First-principles data

Crystal; Space group; Method; Result
RbNa2As; Pmmn; r2SCAN+rVV10; "shortest Na–As distance 2.98 angstrom; shortest Rb–Na distance 3.65 angstrom"
Tl2Mn2AsS6; C2/m; r²SCAN; "Mn spin moment magnitude (with SOC) 3.54 Bohr magnetons; total spin moment M_spin with spin–orbit coupling (SOC) 6.98 μB per formula unit"